Simulation summary

Within LAK on r2SCAN geometries, a Zn atom (bonded to 3 O; to 4 O without the defect; 2.71 Å from the defect) at interstitial H (charge -1; as a hydroxyl; nearest metals Ga at 2.5 Å, Ga at 2.7 Å, In at 2.7 Å, Zn at 2.7 Å and Ga at 2.8 Å) in amorphous InGaZnO4 (remark: such values missed their lab check; a learned potential made the glass; it may ionize in a larger cell; metals trap two of the electrons, and in HSE06 such forms are almost never as stable as charge +1; includes a lasting rearrangement of the glass) is found to have a ⁶⁷Zn quadrupole coupling constant (C_Q) of 52.8 MHz. perovskite-phase BiAlO3 (fully relaxed, R3c, pseudocubic setting, a ≤ b ≤ c) was studied in r2SCAN+rVV10 (remark: this method missed its lab check; the cell is polar, so this may be a frozen ferroelectric's response), where its wavenumber of the soft transverse optical phonon polarised along a equals 80 cm^-1, its soft-mode frequency ω_s in the b direction equals 80 cm^-1, its soft-mode frequency along the c axis equals 80 cm^-1, its Δε_soft/ε_ion along a equals 0.17, its soft-mode share of the b-axis lattice permittivity equals 0.17 and its c-axis soft-mode contribution normalized to the c-axis ionic dielectric constant equals 0.22. Al vacancy in Al5W (P6322) (the 2d Al site) was studied in PBEsol + dilute-defect thermodynamics (remark: not checked against measurements), where its E_f,eff (low T, stoichiometric composition) equals 1.91 eV. Within DFT (LDA), Dy-doped rutile TiO2 with 2 Dy replacing Ti and 1 O vacancy per 16 formula units (minimum-energy configuration among those examined, no residual stress, sp. gr. P1, rutile parent-cell axes (a ≤ b)) (remark: not checked against measurements; the rutile cell is partly reconstructed; the rutile cell can't hold a distortion that may lower it; the cell is polar, so this may be a frozen ferroelectric's response; undoped rutile TiO2 comes out much too soft; includes local shifts around the defects) is found to have an ionic dipole moment per unit volume from formal charges of 10.1 μC/cm². Within RPBE on r2SCAN geometries, Al diffusing by the vacancy mechanism in TaTiN2 (I41/amd) (alloy with ordered site occupancy, diffusing atom at a N lattice site, forming a pair with a missing N atom) (remark: the same calculation in r2SCAN missed its lab check) is found to have a diffusion activation energy at constant vacancy concentration of 0.93 eV. Within HSE06-D3//r2SCAN+rVV10, pyridine adsorbed on aminated monoclinic HfO2(001), with 3.8 bridging NH2 and 3.8 bridging OH per nm² (coverage 0.95 per nm², intact) (remark: not checked against measurements; the surface is metastable, as it has a lower form) is found to have an E_ads (negative for stable adsorption) of -0.93 eV. Within r2SCAN+rVV10, paired Al_Hf and V_O at the 180° DW on (010) in o-HfO2 (Pca2_1) (tetragonal mode preserved across the wall, polar layers in registry, q = +1, defect pair at (0, 0, 0) and (0.25, -0.25, -0.25) in the nonpolar parent cell, 3-fold coordinated O site, one pair per 53 Å² of wall) (remark: not checked against measurements; uncorrected for its images' field, which can attract the wall) is found to have a defect binding energy at the domain wall, where positive values favor binding of 0.340 eV and an absolute value of the defect energy difference between the two domains of 0.057 eV. gaseous HfF2 (name: hafnium difluoride) was studied in ωB97X-D3(BJ), where its harmonic vibrational frequency of mode 1 of 3 (ascending order) equals 91 cm^-1, its harmonic vibrational frequency of mode 2 of 3 (ascending order) equals 650 cm^-1 and its harmonic vibrational frequency of mode 3 of 3 (ascending order) equals 658 cm^-1. Within RPBE + transition-state theory with r2SCAN vibrations, Va_Si in ZrSi (Cmcm) (remark: the same calculation in r2SCAN missed its lab check on diffusion in compounds) is found to have a base-10 logarithm of the c-axis defect diffusivity in cm²/s at 300 °C of -9.0. Within LAK, half-Heusler MgPdSb (F-43m) (r2SCAN structure) is found to have a ballistic conductance per unit area across the (001) plane of 0.650 ×10¹⁵ S/m², a ballistic conductance per unit area across the (110) plane of 0.639 ×10¹⁵ S/m² and a ballistic conductance per unit area across the (111) plane of 0.674 ×10¹⁵ S/m². Hf0.5Zr0.5O2:Cd (Pca2₁, 6.25% cation-site substitution, 3.12% of O sites vacant for charge balance) (fully relaxed Hf15Zr15Cd2O62 supercell, one special quasi-random structure) was studied in DFT (r2SCAN) (remark: not checked against measurements), where its a-axis lattice constant equals 5.267 Å, its cell length b equals 5.050 Å and its c-axis lattice constant equals 5.116 Å. As on Ge's site in rutile GeO2 (P42/mnm) (in its lowest form at each charge) was studied in DFT (r2SCAN) (remark: not checked against measurements), where its charge-state -1 relaxation volume, Fermi level pinned to the valence band edge equals 11.3 Å³, its ΔV_rel (q = -1, E_F = E_C) equals 3.0 Å³, its slope of defect formation energy vs. (001) biaxial tensile strain, charge state -1, Fermi level at VBM equals -176 meV/% and its dE^f/dε under [100] uniaxial tension, charge state -1, E_F = E_V equals -46 meV/%. A Ga atom (bonded to 4 O at 1.80 to 1.89 Å) in amorphous In-Ga-Zn oxide (In:Ga:Zn = 4:1:1) (defect-free, quenched sample 1) was studied in HSE06 on r2SCAN geometries (remark: such values missed their lab check; a learned potential made the glass), where its ⁷¹Ga quadrupolar coupling constant C_Q equals 21.0 MHz. Cu_Ti in anatase (TiO2) (charge -1, spin 1, about D2d symmetry, nucleus: Ti with 6 O at 1.90 to 2.01 Å, 3.01 Å from the atom with the most spin, mean of 4 alike) was studied in hybrid DFT (HSE06) (remark: not checked against measurements), where its C_Q(⁴⁷Ti) equals -6.77 MHz and its asymmetry parameter η equals 0.11. The Va_Y–N_O pair in cubic Y2O3 (Ia-3) (lowest-energy configuration for each charge state) was studied in hybrid DFT (HSE06) (remark: the supercell may bias an open shell's anisotropy; not checked against measurements), where its thermodynamic transition level ε(+2/+1) relative to the valence band maximum at a hydrostatic volumetric strain of -1.5% equals 2.143 eV, its thermodynamic transition level ε(+2/+1) relative to the valence band maximum at a hydrostatic volumetric strain of +1.5% equals 2.241 eV, its (+2/+1) transition level above the valence band maximum under -2% biaxial (001) in-plane strain, for the lowest-energy orientation equals 2.007 eV, its (+2/+1) transition level above the valence band maximum under +2% biaxial (001) in-plane strain, for the lowest-energy orientation equals 2.171 eV, its thermodynamic transition level (+2/+1) relative to the valence band maximum, uniaxial stress along [110] giving -1% strain, energetically preferred orientation equals 2.142 eV and its thermodynamic transition level (+2/+1) relative to the valence band maximum, uniaxial stress along [110] giving +1% strain, energetically preferred orientation equals 2.206 eV. the gas-phase reaction InH2(NiPr2) → InH3 + iPrN=CMe2 was studied in PBE0-D3(BJ) (remark: not checked against measurements), where its reaction enthalpy change, ΔH_rxn (298 K) equals 88.8 kJ mol⁻¹ and its ΔS_rxn at 298 K and 1 bar equals 169 J/(mol K).